Simulation summary

Task: estimate the r2SCAN result for Be at the Σ5 symmetric tilt grain boundary with [001] tilt axis and (210) GB plane in bcc Mo (lowest-energy site, one solute atom per 0.89 nm²).
Answer: shortest Be-Mo distance from the solute 2.42 Å, Bader charge of the Be solute 1.17 e and Voronoi volume of the Be solute 12.2 Å³